First-principles data

[hybrid DFT (HSE06)] monoclinic hafnium(IV) oxide, substitutional nickel impurity at the hafnium site, charge +1, spin 1/2, about C1 symmetry, nucleus: Hf with 7 O at 2.03 to 2.40 Å, 2.4 Å from the atom with the most spin (remark: hardly checked against measurements for such a metal; a lower, rearranged state exists; the ground state is unsure; the isotropic part lacks core polarization): smallest-magnitude principal value of the ¹⁷⁷Hf hyperfine tensor = -10.6 MHz, intermediate-magnitude principal value of the ¹⁷⁷Hf hyperfine tensor = -11.1 MHz, principal component of A(¹⁷⁷Hf) with the largest absolute value = -12.6 MHz